DFT results

compound  symmetry  system  theory  Bader charge of the Sc atom (defect charge +1) [e]
Mg3CdTe4  P-43m  Sc on Cd's site, an ordered alloy  r2SCAN+rVV10  1.72